With Meep, on r2SCAN, we obtain for MoNbSi6Ta [P2/m, no. 10] a wire-grid extinction ratio (ER) at λ = 365 nm of 57.9 dB and a TM transmittance of the wire-grid polarizer at 365 nm of 57 %. Calculations on cubic ScTiRuIr [F-43m] with Meep, on r2SCAN yield a wire-grid extinction ratio (ER) at λ = 365 nm of 44.2 dB and a TM transmittance of the wire-grid polarizer at 365 nm of 62 %. With Meep, on r2SCAN, we obtain for RuBe4Si [F-43m] a wire-grid extinction ratio (ER) at λ = 365 nm of 47.7 dB and a TM transmittance of the wire-grid polarizer at 365 nm of 59 %. With an index that was given by hand, we obtain for tetragonal WSi2 [I4/mmm] (gap: HSE06, wavelength: 365, period: 100, width: 30, height: 150) (remark: with an index that was given by hand) a wire-grid extinction ratio (ER) at λ = 365 nm of 62.6 dB, a TM transmittance of the wire-grid polarizer at 365 nm of 58 %, a refractive index n of the film at 365 nm of 4.02 and an extinction coefficient k of the film at 365 nm of 2.39. With Meep, on r2SCAN+U with the gap of HSE06, we obtain for orthorhombic Ni<sub>3</sub>O<sub>4</sub> [Cmmm] a wire-grid extinction ratio (ER) at λ = 365 nm of 15.0 dB and a TM transmittance of the wire-grid polarizer at 365 nm of 75 %. Calculations on half-Heusler HfPdSn [F-43m] (gap: own, wavelength: 365, period: 100, width: 30, height: 150) with Meep, on r2SCAN yield a wire-grid extinction ratio (ER) at λ = 365 nm of 41.4 dB and a TM transmittance of the wire-grid polarizer at 365 nm of 63 %. With an index that was given by hand, we obtain for orthorhombic TiWSi<sub>4</sub> [F222] (gap: HSE06, wavelength: 365, period: 100, width: 30, height: 150) (remark: a lower bound, with an index that was given by hand) a wire-grid extinction ratio (ER) at λ = 365 nm of 67.6 dB. Calculations on orthorhombic Sc<sub>2</sub>SnSe<sub>4</sub> [Pnma] with Meep, on r2SCAN+rVV10 with the gap of HSE06 yield a wire-grid extinction ratio (ER) at λ = 365 nm of 47.8 dB and a TM transmittance of the wire-grid polarizer at 365 nm of 57 %. With Meep, on r2SCAN+U, we obtain for PtWO4 [Cmmm] a wire-grid extinction ratio (ER) at λ = 365 nm of 6.2 dB and a TM transmittance of the wire-grid polarizer at 365 nm of 64 %. Calculations on hexagonal Mg<sub>3</sub>BiN [P6<sub>3</sub>/mmc] with Meep, on r2SCAN with the gap of HSE06 yield a wire-grid extinction ratio (ER) at λ = 365 nm of 45.0 dB and a TM transmittance of the wire-grid polarizer at 365 nm of 61 %. With Meep, on PBEsol, we obtain for hexagonal Hf<sub>5</sub>OsGe<sub>3</sub> [P6<sub>3</sub>/mcm] (gap: HSE06, wavelength: 365, period: 100, width: 30, height: 150) a wire-grid extinction ratio (ER) at λ = 365 nm of 34.7 dB and a TM transmittance of the wire-grid polarizer at 365 nm of 65 %. With Meep, on r2SCAN with the gap of HSE06, we obtain for monoclinic DySb<sub>3</sub>Se<sub>4</sub>S<sub>2</sub> [P2<sub>1</sub>/m] a wire-grid extinction ratio (ER) at λ = 365 nm of 50.9 dB and a TM transmittance of the wire-grid polarizer at 365 nm of 60 %.